Calculated properties

r2SCAN+rVV10 predicts that a-SiLaO<sub>x</sub>N<sub>y</sub> (Si:La = 65:35, O:N = 35:65) (remark: a learned potential made the glass) has a dens. of 4.441 g/cm³, a Young's modulus E of 115 GPa, an avg. CN of cations of 4.97, an average distance between bonded atoms of 2.126 Å and a per-atom formation energy of -2.01 eV atom⁻¹.

r2SCAN+rVV10 predicts that a-Si<sub>0.51</sub>Li<sub>0.34</sub>Ge<sub>0.15</sub>O<sub>1.49</sub> (remark: a learned potential made the glass) has a dens. of 2.725 g/cm³, a Young's modulus E of 71.5 GPa, an avg. CN of cations of 3.98, an average distance between bonded atoms of 1.768 Å and a per-atom formation energy of -2.62 eV atom⁻¹.